First-principles data

When K₃CeTa₂O₉ (P-3m1) is calculated with r2SCAN, the average QTAIM atomic volume of K is 17.1 Å^3, the average QTAIM atomic volume of Ce is 15.4 Å^3, the average QTAIM atomic volume of Ta is 9.1 Å^3 and the average QTAIM atomic volume of O is 14.4 Å^3.

We ran r2SCAN on IrAuZn₂ (P4/mmm) and found that its average QTAIM atomic volume of Ir is 18.6 Å^3, its average QTAIM atomic volume of Au is 18.1 Å^3 and its average QTAIM atomic volume of Zn is 10.4 Å^3.

When Y2Sc3Sb2 (C2/m) is calculated with r2SCAN+rVV10, the average QTAIM atomic volume of Y is 20.7 Å^3, the average QTAIM atomic volume of Sc is 20.1 Å^3 and the average QTAIM atomic volume of Sb is 40.2 Å^3.

We ran r2SCAN on orthorhombic barium disilicate and found that its average QTAIM atomic volume of Ba is 27.0 Å^3, its average QTAIM atomic volume of Si is 2.8 Å^3 and its average QTAIM atomic volume of O is 17.9 Å^3.